Computed values

Task: estimate the DFT-PBEsol result for LaBi2 in #64.
Answer: formation energy -0.8 eV/atom

Task: estimate the DFT-PBE result for LaYSc2O6 in #31 (remark: doubtful: it includes the strain energy of another functional's geometry).
Answer: formation energy -3.5 eV/atom

Q: What does PBE+D3(BJ) give for NbWSe3Te in #6?
A: The formation energy is -0.6 eV/atom.

Task: estimate the DFT (LDA) result for Co4HfZrSi4 in Cmmm (remark: doubtful: it includes the strain energy of another functional's geometry).
Answer: formation energy -0.9 eV/atom